* LaAu3 (#225), on the lattice of Mg3La: vdW-DF-cx (remark: doubtful) N(E) within ~0.2 eV of EF 0.330 states/eV per atom
* Ni3TaGeSi3 (#6): DFT-PBE N(E) within ~0.2 eV of EF 0.416 states/eV per atom
* PtTi3Si4 (#6): revTPSS N(E) within ~0.2 eV of EF 0.616 states/eV per atom
* Ge2Ga2Te5 (P-3m1), +0.8% biaxial strain in the (0001) plane: rSCAN (remark: doubtful) N(E) within ~0.2 eV of EF 0.334 states/eV per atom
* hexagonal Cr2N: r²SCAN+rVV10 N(E) within ~0.2 eV of EF 0.972 states/eV per atom
* SnTaTe4, 2D form, +3% biaxial strain in its plane: RPBE+SOC N(E) within ~0.2 eV of EF 0.371 states/eV per atom
* Si2CSn (#160), at 2 GPa: rev-vdW-DF2 N(E) within ~0.2 eV of EF 0.276 states/eV per atom, ⟨vF⟩ 9.560 10⁵ m/s
* MnSi (Pm-3m): DFT-PBEsol N(E) within ~0.2 eV of EF 0.935 states/eV per atom, ⟨vF⟩ 4.117 10⁵ m/s, relative energy E_rel (reference: P213 structure) 118.0 meV/atom